DFT results

Sc4Ti3O12 (space group P1)
functional: DFT (r2SCAN)
remark: signs depend on the cell's orientation
Pockels coefficient (r61): 1.54 pm/V
Pockels coefficient (r51): -0.92 pm/V
Pockels coefficient (r53): -0.88 pm/V
Pockels coefficient (r13): 0.84 pm/V
Pockels coefficient (r43): -0.49 pm/V
Pockels coefficient (r32): 0.40 pm/V